First-principles data

Calculations on C₄ScTi₃ (Cmmm, No. 65) (biaxial ε_∥ = +3%, (010) plane) with DFT-PBEsol yield a volume of 10.9 Å³ per atom. Calculations on ordered Ge₀.₆₂₅Si₀.₃₇₅ (P3m1, No. 156) (uniaxially strained by -0.5% along [11-20]) with PET-OMAD-S (machine-learned potential) yield a volume of 21.5 Å³ per atom. Calculations on Ba₂O₆TeZn (Fm-3m, No. 225) (biaxial ε_∥ = +1%, (001) plane) with PET-OMAD-S (machine-learned potential) yield a lowest optical phonon at the zone centre (negative if imaginary) of 54.86 cm⁻¹. With DFT-PBEsol, we obtain for BaC₂MgO₆ (R-3c, No. 167) (at 4 gigapascals) an electron effective mass of 1.07 electron masses. With DFT-PBEsol, we obtain for In₆La (P4/nbm, No. 125) (under uniaxial strain of +3% in the [100] direction, other dimensions fixed) a density of states within about 0.4 eV of the Fermi level of 0.299 states/eV per atom and a uniaxial stress, positive in tension of 2.391 GPa. Calculations on ZrO2 (Pca21) (+2% biaxial strain in the (100) plane) with DFT-PBE yield a lowest optical phonon at the zone centre (negative if imaginary) of 110.6 cm⁻¹, a mean electronic relative permittivity of 5.494 and a long-wavelength refractive index (mean over directions) of 2.344. Experiment gives unstrained ZrO2 (phase not stated) an electronic permittivity of 4.8 (refractive index squared) and a refractive index of 2.13. With MACE-MPA-0 (machine-learned potential), we obtain for CLi₄O₆Ti (C2, No. 5) (biaxial ε_∥ = -1%, (001) plane) a volume of 10.4 Å³ per atom. With DFT-PBE, we obtain for a sheet of SnO2 a calculated band gap of 2.39 eV. Calculations on δ-MoN (P63mc) (+2.4% biaxial strain in the (0001) plane, other dimensions held) with DFT-r2SCAN yield a density of states within about 0.4 eV of the Fermi level of 0.376 states/eV per atom. Calculations on ordered Cd₀.₅Hg₀.₅S (R3m, No. 160) with PBE+D3(BJ) yield a calculated smallest direct gap of 0.173 eV. With DFT-r2SCAN, we obtain for AlIn₂N₃ (C2/m, No. 12) (in the Y₂AlN₃ lattice) a mean distance to the nearest neighbour of 2.187 Å and a mean distance from the In site to its 6 nearest neighbours of 2.382 Å. Calculations on CdNiO₆Ti₂ (R3, No. 146) with DFT-PBEsol yield a formation energy of -2.24 eV per atom. Calculations on KLiTa2S6 (Cmmm) with DFT-r2SCAN yield a density of states within about 0.2 eV of the Fermi level of 0.163 states/eV per atom. With SevenNet-0 (machine-learned potential), we obtain for ordered Sr₀.₅Ca₀.₅SnO₃ (P4/mmm, No. 123) a shear modulus (Hill average) of 78.57 GPa, a Young's modulus (Hill average) of 199.2 GPa, an elastic constant C11 of 271.8 GPa, an elastic constant C12 of 80.38 GPa, an elastic constant C13 of 77.00 GPa and an elastic constant C33 of 273.2 GPa. Calculations on a two-dimensional (2D) nanosheet of Mo₂ReS₃Se₃ (biaxially strained in plane by +2%) with MACE-MPA-0 (machine-learned potential) yield an energy relative to the unstrained cell of 13.03 meV/atom and a mean in-plane stress, positive in tension of 3.200 N/m. With DFT-r2SCAN, we obtain for MgZn2O3 (Cm) (+3.6% biaxial strain in the (100) plane, other dimensions held) a mean distance to the nearest neighbour of 2.016 Å, a shortest distance from Zn to its first shell of neighbours of 2.010 Å and a longest distance from Zn to its first shell of neighbours of 2.040 Å. Calculations on Al₃IrRu₄Ti₂ (P4mm, No. 99) (biaxial ε_∥ = -0.8%, (001) plane) with DFT-PBEsol yield a strain normal to the (001) plane of 0.612 %. Calculations on beta-Mo₂O₈Zr (biaxial ε_∥ = +3%, (010) plane) with DFT-PBE yield a longest distance from O to its first shell of neighbours of 2.495 Å and a strain normal to the (010) plane of -3.427 %. With B3LYP, we obtain for Al₂GaIn₉Se₉Te₃ (P31m, No. 157) (biaxial ε_∥ = +2%, (0001) plane) a calculated band gap of 1.18 eV. With PET-OMat-S+D3(BJ) (machine-learned potential), we obtain for F₃La (P-3m1, No. 164) (at 12 gigapascals) (remark: without LO-TO splitting) a highest zone-center phonon of 474 cm⁻¹. Calculations on wurtzite Si₀.₅Ge₀.₅ (P6₃mc, No. 186) (uniaxially strained by +1.2% along [11-20]) with DFT-PBEsol yield a volume of 21.6 Å³ per atom. Calculations on Cu₃Ni₃Sn₂ (Pmm2, No. 25) (uniaxially strained by +3.6% along [001]) with RPBE yield a density of states within about 0.2 eV of the Fermi level of 0.587 states/eV per atom. Calculations on GeN₄Si₂ (Pm, No. 6) (at 4.5 gigapascals) with HSE06@PBE yield a calculated band gap of 5.44 eV. Calculations on CdHgTe₃Zn (Imm2, No. 44) (biaxial ε_∥ = -1.5%, (001) plane) with GLLB-SC yield an electron effective mass of 0.05 electron masses.